First-principles data

Ba2ZrTiO6 (space group Pmm2, no. 25)
functional: PBEsol
remark: doubtful
harmonic mean of the directional hole effective masses: 1.221 m_e